HfTaSnS6 (P3m1, no. 156), at 2 GPa by PBE+D3(BJ) => volume change -4.565 %